DFT results

We ran GGA-PBEsol on Sr2CuO2I (R-3m) and found that its elastic stiffness coefficient c33 is 81.10 GPa, its elastic stiffness coefficient c44 is 16.31 GPa, its Voigt-Reuss-Hill Poisson ratio ν_VRH is 0.329, its longitudinal sound velocity vl (polycrystalline) is 4.006 km/s, its polycrystalline transverse sound velocity is 2.024 km/s and its Debye temperature derived from elastic moduli is 236.4 K. We ran SevenNet-0 (machine-learned potential) on CaIn2O4 (Fd-3m) (-1.2% biaxial strain in the (001) plane) and found that its frequency of the lowest Γ-point optical mode (negative values denote imaginary frequencies) is 80.54 cm⁻¹. When SrCa3Pt6Zn2 (R3m) is calculated with GGA-PBEsol, the incompressibility is 123 GPa. When Be3Hg2ZnSe6 (P3m1) is calculated with GGA-PBEsol, the atomic volume is 21 Å³ per atom. We ran LDA on HfMoSe2Te2 (P-6m2) and found that its mean density of states in a window of roughly ±0.2 eV centred on EF is 0.412 states/eV per atom. When Cd5HgS2Te4 (P3m1) is calculated with r²SCAN, the CBM effective mass is 0.07 m0. When Ba4BiSb3O10 (P1) is calculated with GGA-PBEsol, the lattice constant b is 7.225 Å, the c is 7.455 Å, the theoretical density is 6.667 g/cm³ and the nearest-neighbor distance averaged over all atoms is 2.137 Å. We ran RS-DDH on KLuSe2 (P-3m1) (+2% biaxial strain in the (10-10) plane) and found that its calculated Eg (direct) is 3.646 eV. We ran GGA-PBEsol on Cs2Pd2PtSe4 (Fmmm) and found that its CBM effective mass is 1.08 m0. We ran r²SCAN on RbCaH2F (P4/mmm) (-0.8% uniaxial strain along [100]) and found that its static dielectric constant ε0 is 10. We ran HSE on Sr6AgN (C2/m) (remark: without LO-TO splitting) and found that its highest Γ-point phonon frequency is 270 cm⁻¹. When CsRbNaIrCl6 (F-43m) is calculated with LDA (remark: doubtful: it includes the strain energy of another functional's geometry), the heat of formation is -1.6 eV per atom.